DFT results

Compound	Symmetry	Functional	Shear modulus G [GPa]	Young's modulus of elasticity [GPa]
elpasolite cesium lithium lanthanum chloride	-	r2SCAN+rVV10	12	32
caesium tetrathiomolybdate (Cs2MoS4)	Pnma	DFT (r2SCAN)	8	19
La2RhGe3	P6/mmm	DFT (r2SCAN)	52	130
Ni4FeS4	P4mm	DFT (r2SCAN)	36	91
Sr-Rh-Zn compound Sr2Rh3Zn	R-3m	r2SCAN+rVV10	39	104
Ta-Nb-Os compound Ta2NbOs	Fm-3m	DFT (r2SCAN)	109	286
Pd-Au-Al compound Pd4Au3Al	I4/mmm	DFT (r2SCAN)	44	120
Gd2SiI2	R-3m	DFT (r2SCAN)	11	28
HfZr2Rh3	Cmcm	r2SCAN+rVV10	30	85
Nb-Rh compound NbRh	P4/mmm	DFT (r2SCAN)	81	218
V2P3O10	P2_1/m	r2SCAN+rVV10	59	154
Ba-Mg-Ga compound BaMg5Ga3	Cmcm	DFT (r2SCAN)	24	60